Computed values

scandium-doped wurtzite Zn0.67Mg0.33O (8.33% of the cation sites) with 4.17% compensating cation vacancies, stress-free, one quasi-random Zn26Mg16Sc4O48 cell, single domain
functional: r2SCAN+rVV10
remark: not checked against measurements
elastic modulus C11: 188 GPa
elastic modulus C12: 117 GPa
elastic modulus C13: 104 GPa
elastic modulus C33: 97 GPa
elastic modulus C44: 42 GPa

beryllium- and silicon-codoped wurtzite GaN, with 4.17% and 4.17% of cation sites occupied, respectively, stress-free, one quasi-random Ga44Be2Si2N48 cell, single domain
functional: r2SCAN+rVV10
remark: not checked against measurements
elastic modulus C11: 370 GPa
elastic modulus C12: 136 GPa
elastic modulus C13: 98 GPa
elastic modulus C33: 408 GPa
elastic modulus C44: 99 GPa

Ca-substituted polar orthorhombic ZrO2 with Ca on 6.25% of cation sites and 3.12% of the O sites vacant to compensate it, (001) film at +2% biaxial strain, one quasi-random Zr30Ca2O62 cell, single domain, axis 1 the long one and 3 along the polarization as counted from fluorite
functional: GGA-PBEsol
remark: not checked against measurements; the polar phase is strongly distorted
elastic modulus C11: 251 GPa
elastic modulus C22: 335 GPa
elastic modulus C33: 352 GPa
elastic modulus C23: 107 GPa
elastic modulus C13: 89 GPa
elastic modulus C12: 79 GPa

polar orthorhombic (Pca21) HfO2 with Be on 3.12% of the cation sites and compensating vacancies on 1.56% of the O sites, (111) film at -2% biaxial strain, one quasi-random Hf31BeO63 cell, single domain, axis 1 the long one and 3 along the polarization as counted from fluorite
functional: r²SCAN
remark: not checked against measurements
elastic modulus C11: 410 GPa
elastic modulus C22: 408 GPa
elastic modulus C33: 385 GPa
elastic modulus C23: 137 GPa
elastic modulus C13: 131 GPa
elastic modulus C12: 171 GPa

polar orthorhombic (Pca21) Hf0.25Zr0.75O2 with La on 6.25% of the cation sites and compensating vacancies on 1.56% of the O sites, stress-free, one quasi-random Zr23Hf7La2O63 cell, single domain, axis 1 the long one and 3 along the polarization as counted from fluorite
functional: GGA-PBEsol
remark: not checked against measurements
elastic modulus C11: 338 GPa
elastic modulus C22: 346 GPa
elastic modulus C33: 346 GPa
elastic modulus C23: 120 GPa
elastic modulus C13: 109 GPa
elastic modulus C12: 135 GPa

Pca21-phase HfO2 doped with 3.12% Al and 3.12% Sc (cation-site basis) and containing 1.56% compensating O vacancies (O-site basis), stress-free, one quasi-random Hf30AlScO63 cell, single domain, axis 1 the long one and 3 along the polarization as counted from fluorite
functional: r²SCAN
remark: not checked against measurements
elastic modulus C11: 358 GPa
elastic modulus C22: 396 GPa
elastic modulus C33: 381 GPa
elastic modulus C23: 127 GPa
elastic modulus C13: 102 GPa
elastic modulus C12: 138 GPa

polar orthorhombic Hf0.5Zr0.5O2 (No. 29) with 1.56% of the anions replaced by C and 1.56% of the O sites vacant to balance charge, stress-free, one quasi-random Hf16Zr16CO62 cell, single domain, axis 1 the long one and 3 along the polarization as counted from fluorite
functional: r2SCAN+rVV10
remark: not checked against measurements
elastic modulus C11: 376 GPa
elastic modulus C22: 414 GPa
elastic modulus C33: 411 GPa
elastic modulus C23: 139 GPa
elastic modulus C13: 118 GPa
elastic modulus C12: 149 GPa

polar orthorhombic (Pca21) ZrO2 with Y on 3.12% of the cation sites and Cl on 1.56% of the anion sites, stress-free, one quasi-random Zr31YO63Cl cell, single domain, axis 1 the long one and 3 along the polarization as counted from fluorite
functional: LDA
remark: not checked against measurements
elastic modulus C11: 390 GPa
elastic modulus C22: 376 GPa
elastic modulus C33: 356 GPa
elastic modulus C23: 127 GPa
elastic modulus C13: 121 GPa
elastic modulus C12: 162 GPa